Computed values

compound & symmetry & functional & BSE binding energy of the lowest singlet exciton [eV] & energy separation from S1 to the first bright excitonic state [meV] & splitting between the lowest singlet and the first non-dark singlet [meV] & first bright exciton's total oscillator strength [per nm³] & oscillator strength f of the lowest-energy bright exciton, maximized over light polarization [per nm³] & exciton singlet–triplet splitting [meV] \\
\hline
rhombohedral BaTiO3 & R3m & the Bethe-Salpeter equation (on r²SCAN's bands) & 0.539 & 59 & 8 & 1.56 & 2.3 & 206.4 \\